Formula & Space group & Case & Theory & Result \\
\hline
HfSn$_4$Ti$_6$ & P6$_3$/mmc, #194 & - & DFT-r2SCAN & bulk modulus 106 GPa \\
La11In8Ga12HfO48 & F222 & no spin & r2SCANh & energy of formation -2.70 eV/atom \\
Ag$_2$BInSe$_4$ & I$\bar{4}$, #82 & - & DFT-r2SCAN & electronic permittivity by r2SCAN 8.18 \\
AgCuSiTe$_4$Zn & I$\bar{4}$, #82 & (103)-oriented surface & DFT-r2SCAN & surface energy 0.41 J/m2 \\